Computed values

With vdW-DF-cx, we obtain for I at the Se position in Ca4SeTe3 [Cmmm] (1 of 4 replaced) (remark: doubtful: it includes the strain energy of another functional's geometry) a substitution energy of 1.06 eV.